Computed values

With rev-vdW-DF2, we obtain for the reaction Ru(Me-amd)2(CO)2* → Ru(Me-amd)(CO)2* + Me-amd* on Ru(0001) precovered with 4.4 C2H5 per nm² (1.59 nm² cell, Me-amd: N,N'-dimethylacetamidinate) (remark: the layer rearranges into a higher form than its reference, and a lower one may exist; the search may have missed a lower arrangement of the layer; DFT didn't follow the whole path) a Ru-N distance in the transition state (breaking bond) of 2.11 Å, a magnitude of the transition state's imaginary frequency (rigid slab) of 123 cm-1, a net Bader charge on the adsorbate in the transition state of -1.14 e and a zero-point correction to the forward barrier of -0.06 eV.